Calculated properties

- orthorhombic MgCa in Cmmm, orthorhombic: HSE12s density of states within about 0.4 eV of the Fermi level 0.705 states/eV per atom
- triclinic Sn3Ga3Au2CuZr3 in P-1, triclinic: r2SCAN longest distance from Au to its first shell of neighbours 3.128 Å
- tetragonal Sn2CdMgP4 in I-4, tetragonal: r2SCAN volume 25.3 Å³/atom
- tetragonal ordered Ta0.25Nb0.75Pd in I4/mmm, tetragonal: r2SCAN energy of formation -0.30 eV/atom
- luzonite-type In0.25Ga0.75As: WC energy of formation -0.28 eV/atom
- AsAt3 in R-3: PET-MAD-S 1.6+D3(BJ) (machine-learned potential) shear modulus (Hill average) 6.85 GPa, Young's modulus (Hill average) 16.85 GPa, elastic constant C11 23.14 GPa, elastic constant C12 6.14 GPa, elastic constant C13 4.87 GPa, elastic constant C33 16.66 GPa
- monoclinic ZnCu2SiSSe3 in Cm, monoclinic, -0.8% biaxial strain parallel to (001): HSE06 (remark: without LO-TO splitting) top optical phonon 476 cm-1
- tetragonal Si2CGe in P-4m2, tetragonal: HSE06 calculated band gap 0.51 eV